Crystal, Case, Functional, Remark, Quadrupole coupling C_Q of ¹⁷O [MHz], Field-gradient asymmetry η
non-crystalline InGaZnO4 formed by cooling at 270 kelvin per picosecond, "O atom (bonded to 2 Ga and 1 Zn at 1.84 to 1.95 Å), melt-quench model no. 3, without defects", r2SCAN, such values missed their lab check; a learned potential made the glass, 4.11, 0.61